Simulation summary

PBEsol run on Ga6N5As (space group Cm) finished: density of states within about 0.4 eV of the Fermi energy = 0.047 states/eV per atom
r²SCAN+SOC run on Mg2Pt5Sb (space group Pbam), neutral Mg-on-Sb antisite, 32-atom cell finished: density of states within about 0.4 eV of the Fermi energy = 0.260 states/eV per atom
SOGGA run on Pt2AuSn4 (space group #166), Ga incorporated on the Sn sublattice (6-fold site), on 1 of 16 sublattice sites finished: density of states within about 0.4 eV of the Fermi energy = 0.346 states/eV per atom
LDA run on SnGe2Si5 (space group #156), neutral missing Sn atom (next to 3 Ge and 1 Si), supercell of 48 atoms finished: density of states within about 0.4 eV of the Fermi energy = 0.152 states/eV per atom
MS-PBEl run on ZrNi6Al (space group #123) finished: density of states within about 0.4 eV of the Fermi energy = 0.673 states/eV per atom
r²SCAN-L run on TiCoPtCu (space group #47) finished: density of states within about 0.4 eV of the Fermi energy = 0.437 states/eV per atom
v2-sregTM run on VSb3Se8 (space group #166) finished: density of states within about 0.4 eV of the Fermi energy = 0.336 states/eV per atom, spin polarization near the Fermi level = 13.13 %, max. atomic spin moment m_s = 1.566 μB
r²SCAN+SOC run on Sc9ZrAl2 (space group #123), Sn incorporated on the Al sublattice, on 1 of 4 sublattice sites finished: density of states within about 0.4 eV of the Fermi energy = 1.275 states/eV per atom
MN15-L run on Cu2C3S3 (space group #2) finished: density of states within about 0.4 eV of the Fermi energy = 0.188 states/eV per atom
r²SCAN+SOC run on SrCuPtGe2 (space group #119), Bi incorporated on the Ge sublattice, on 1 of 10 sublattice sites finished: density of states within about 0.4 eV of the Fermi energy = 0.386 states/eV per atom
PBEsol run on Ta4Nb2C5 (space group #12) finished: density of states within about 0.4 eV of the Fermi energy = 0.339 states/eV per atom, Voigt–Reuss–Hill shear modulus = 184.4 GPa, E_VRH = 453.3 GPa, Poisson's ratio (Voigt–Reuss–Hill average) = 0.229, polycrystalline longitudinal elastic wave velocity v_l = 6.515 km s⁻¹, polycrystalline shear wave velocity = 3.862 km s⁻¹
HSE06 run on MgAg2Ga5 (space group #55), neutral missing Ga atom (next to 4 Ag, 6 Ga and 2 Mg), supercell of 32 atoms finished: density of states within about 0.4 eV of the Fermi energy = 0.280 states/eV per atom
r2SCAN run on Y4Ir3Au (space group #123), Ta incorporated on the Y sublattice (13-fold site), dopant: Ta, 12.5% finished: density of states within about 0.4 eV of the Fermi energy = 0.560 states/eV per atom
LDA run on Ba3AgSb2O9 (space group #164), neutral H interstitial, supercell of 45 atoms (remark: doubtful: a missing or small moment may come from starting with too little spin, or none) finished: density of states within about 0.4 eV of the Fermi energy = 0.219 states/eV per atom
PBEsol run on Ba4BiSe2 (space group #141) finished: density of states within about 0.4 eV of the Fermi energy = 0.666 states/eV per atom
PBEsol run on CuMoO4-III (remark: not the ground state; doubtful: the moment doesn't fit the electron count, so bands are partly filled on this k-mesh) finished: density of states within about 0.4 eV of the Fermi energy = 0.230 states/eV per atom, spin polarization near the Fermi level = -15.04 %, max. atomic spin moment m_s = 0.535 μB
PBEsol run on MgSc2ZrO (space group #10), Se incorporated on the O sublattice, on 1 of 6 sublattice sites finished: density of states within about 0.4 eV of the Fermi energy = 0.675 states/eV per atom
optB88-vdW run on TiRh3 (space group Pm-3m) finished: density of states within about 0.4 eV of the Fermi energy = 0.914 states/eV per atom
r²SCAN+SOC run on TiTa6W (space group Pm-3) finished: density of states within about 0.4 eV of the Fermi energy = 0.924 states/eV per atom
r²SCAN+SOC run on L12 NbRu3 (space group #221), La incorporated on the Nb sublattice, on 1 of 8 sublattice sites finished: density of states within about 0.4 eV of the Fermi energy = 1.091 states/eV per atom
r2SCAN run on ZrMoSi (space group #62) finished: density of states within about 0.4 eV of the Fermi energy = 0.435 states/eV per atom
OFR2 run on Ge4Si5C3 (space group #156), Sb incorporated on the Ge sublattice (site 1 of 4), on 1 of 12 sublattice sites finished: density of states within about 0.4 eV of the Fermi energy = 0.130 states/eV per atom
rVV10 run on Hf5Se7Te3 (space group #8), neutral missing Te atom (site 1 of 3), supercell of 30 atoms finished: density of states within about 0.4 eV of the Fermi energy = 0.387 states/eV per atom
vdW-DF-C09 run on V3CrSe8 (space group #166) finished: density of states within about 0.4 eV of the Fermi energy = 0.697 states/eV per atom, spin polarization near the Fermi level = 48.74 %, max. atomic spin moment m_s = 2.637 μB